DFT results

[LDA] MoTaAsP (space group Imm2), [100] axis strained uniaxially by +1.5%: computed VBM–CBM gap = 0.00 eV